Crystal	Symmetry	System	observed	Method	Remark	Result
tantalum tungsten sulfide (TaWS$_{4}$)	No. 187	Nb$_{\mathrm{Ta}}$, 1 in every 4 substituted	-	PBE+D3(BJ)	-	ΔE$_{sub}$ -0.02 eV
wurtzite aluminum arsenide	-	Si$_{\mathrm{Al}}$, x_Si = 4.17%	undoped AlAs (F-43m): band gap 2.13 eV (indirect)	PBE	-	calculated largest energy gap near the Fermi level 1.271 eV; calculated ε(lowest unoccupied) − ε(highest occupied) 0.000 eV
yttrium scandium indium nitride (YSc$_{6}$InN$_{8}$)	No. 65	neutral v$_{\mathrm{N}}$ (next to 1 In, 4 Sc and 1 Y), vs. pure elements, 32 atoms/cell	-	PBE	-	energy of formation 2.43 eV
MoSeTe	No. 160	nanosheet, number of layers: 5	-	PBE+rVV10L	-	calculated bandgap 0.00 eV
ordered GeS$_{0.5}$Te$_{0.5}$	No. 8	-	-	PBEsol	-	minimum atomic pair distance r$_{min}$ 2.508 Å
quartz (silicon dioxide)	No. 154	(10-10) slab, 7.1 Å thin film	SiO2 (amorphous): electron affinity 0.9 eV (300 K, approximate)	LAK	doubtful: the cell's symmetry or starting geometry may have kept it from a lower structure	CBM depth below vacuum 5.06 eV
intermetallic KNaPb$_{7}$	No. 156	-	-	PET-OMAD-S (machine-learned potential)	doubtful: it relaxed to a cell whose proportions differ from the given one's by over 8%	G$_{VRH}$ 3.34 GPa; polycrystalline Young's modulus (Hill) 9.58 GPa; frequency of the highest optical mode at Γ in the computed cell 92.38 1/cm; mixing enthalpy with respect to P-3m1 K$_{2}$Pb$_{7}$ and P-3m1 Na$_{2}$Pb$_{7}$ -0.443 meV per atom
Ni4CuAgTe8	F-43m, No. 216	-	-	PBE	-	DOS near E$_{F}$ (about ±0.4 eV) 0.621 states/eV per atom